DFT results

- TbCuPb (P63mc): HSE06 undoped carriers of each sign (300 K) 4.3e+20 per cm³, undoped carriers of each sign (600 K) 4.5e+20 per cm³, undoped carriers of each sign (900 K) 4.8e+20 per cm³